First-principles data

We ran r²SCAN+rVV10 on ML GeSe on a TaS$_2$ electrode and found that its work of adhesion W$_{adh}$ for rigid separation is 0.410 J m-2, its sheet-to-surface distance is 3.094 Å, its WF of the contact is 6.071 eV and its vacuum level shift on adding the 2D layer is -0.875 eV. When Sc$_2$O$_3$(110) on a NaCl(100) substrate is calculated with r²SCAN+rVV10 with HSE06 band edges, the valence band lineup (film measured from the substrate) is 1.03 eV and the conduction band lineup (film measured from the substrate) is 0.03 eV. We ran DFT (r2SCAN) on crystalline Nb$_3$Al deposited on a-ZrO$_2$ (remark: a learned potential made the glass; this method failed its lab check) and found that its effective work function is 3.664 eV. When Ni$_3$Se$_2$(01-12) on ZrS$_3$(001) is calculated with r²SCAN+rVV10, the shortest interatomic distance across the interface is 3.30 Å and the interface dipole (ID) is -0.02 eV. We ran DFT (r2SCAN) on crystalline Nb3ZrN4 on amorphous HfO2 with 2 O/nm² between them (remark: a learned potential made the glass) and found that its Φ$_m$,vac (separated metal slab) is 4.906 eV and its work of adhesion W$_{ad}$ for rigid separation is 4.002 J m-2. When amorphous Ti0.9Al0.1O1.95 on 4H-SiC is calculated with r²SCAN with hybrid band edges (remark: a learned potential made the glass), the valence band lineup (semiconductor measured from the insulator) is 1.983 eV. When Pnma Co2Si(001) on P3121 AlAsO4(01-12) is calculated with r²SCAN+rVV10, the shortest interatomic distance across the interface is 1.75 Å and the interface dipole (ID) is -1.52 eV. When Mo$_3$Si deposited on a-HfO$_2$ is calculated with DFT (r2SCAN) (remark: a learned potential made the glass; this method failed a lab check: effective work function on HfO₂), the effective work function is 3.862 eV.